Simulation summary

crystal & symmetry & case & theory & result \\
\hline
Ga$_{4}$AlN$_{2}$As$_{3}$ & No. 160 & under 10 GPa & r2SCAN & reflectance at 589 nm 24.90 %; refractive index at 589 nm 2.986; extinction coefficient at 589 nm 0.133; refractive index at 193 nm 1.893; extinction coefficient at 193 nm 2.786 \\
CdZnSnSe4 & I-4 & - & r2SCAN & volume 27 Å³/atom \\
CoV & No. 221 & +1% [110] uniaxial strain & LAK & density of states within about 0.2 eV of the Fermi level 0.348 states/eV per atom; mean Fermi velocity 2.626 10⁵ m/s; spin polarisation near the Fermi level 75.90 %; largest spin moment on one atom 1.780 μB; energy relative to the unstrained cell 1.038 meV/atom; uniaxial stress, positive in tension 2.842 GPa \\
Y4ScP5 & I4/m & - & PET-OMat-S (machine-learned potential) & volume 22 Å³/atom \\
InGe$_{2}$Te$_{3}$ & No. 71 & - & r2SCAN & energy of formation -0.1 eV/atom \\
CsNa$_{2}$VSe$_{4}$ & No. 121 & - & N12-SX & theoretical smallest direct gap 2.057 eV \\
rhombohedral RuLaBa2O6 & R-3 & uniaxial strain ∥ [1-100]: -0.8% & HSE06 & lattice constant c 14.72 Å; density 6.540 g/cm³; mean distance to the nearest neighbour 2.149 Å; shortest distance from O to its first shell of neighbours 1.950 Å; longest distance from O to its first shell of neighbours 1.950 Å; mean transverse strain 0.377 % \\
WPt4 & I4/m & - & SevenNet-l3i5 (machine-learned potential) & energy of formation -0.3 eV/atom \\